| compound | space group | case | functional | remark | result |
|---|---|---|---|---|---|
| m-hafnium(IV) oxide | - | In_Hf-Hᵢ complex, charge -1, spin 1/2, about C1 symmetry, nucleus: Hf with 7 O at 2.05 to 2.23 Å, 3.35 Å from the atom with the most spin | r²SCAN on HSE06 geometries | this charge is never the stable one | net spin on the atom (in its Voronoi cell) 0.035 electrons |
| 4H-carborundum | P6₃mc | S_C-V_C complex, 4H polytype, charge +1, spin 1/2, on the hexagonal site of C and the quasi-cubic site of C, about Cs symmetry, nucleus: Si with 2 C at 2.01 Å, 1 Si at 2.33 Å and 1 S at 2.44 Å, 2.66 Å from the atom with the most spin | DFT-HSE06 | - | net spin on the atom (in its Voronoi cell) 0.116 electrons; net s spin on the atom (in its PAW sphere) -0.007 electrons; net p spin on the atom (in its PAW sphere) 0.006 electrons; net d spin on the atom (in its PAW sphere) 0.028 electrons |
| c-elemental silicon | - | Au_Si-Sn_Si complex, charge 0, spin 1/2, about Cs symmetry, nucleus: Si with 4 Si at 2.32 to 2.36 Å, 4.7 Å from the atom with the most spin, mean of 2 alike | PBEsol on HSE06 geometries | - | net spin on the atom (in its Voronoi cell) 0.017 electrons |